Computed values

Ba3Sr4O7 (011) (Immm), terminated by a half layer of O over Sr, O, Sr, O and Ba by DFT-r2SCAN => depth of empty surface states below the conduction band minimum 0.33 eV, isotropic surface stress f (tensile positive) 0.3 N/m
Ag2Cr2GeS6 (C2/m), (13-1) surface, ending in 3 S over Ag2Cr2Ge by DFT-r2SCAN => γ_surf 0.37 J m⁻²
Fe5Ga2Si (101) (I4/mmm), terminated by a half layer of Fe over a half layer of Si, a half layer of Fe and Ga by DFT-r2SCAN => electron work function 4.40 eV
CaCr1.5Al0.5O4 (Pnma), random alloy by r²SCAN+U => mean absolute spin magnetic moment within Cr atomic spheres 2.42 μ_B
Pd5SnP (100) (P4/mmm), terminated by Pd2Sn over Pd3P by DFT-r2SCAN => electron work function 4.30 eV
BiInTe2 (R-3m) by r²SCAN+rVV10 => formation energy -0.29 eV per atom
CsErCdTe3 (Cmcm), Cd vacancy by r²SCAN+rVV10 with HSE06 band edges => emission FWHM at 300 K for electron capture in charge state -1 0.40 eV
SrBiO2Br (Cmcm), Bi on Sr's site, in the growth that favours it most by r²SCAN with HSE06 band edges (remark: further charges may be stable) => formation energy ΔEf with the Fermi level at the center of the bandgap -0.42 eV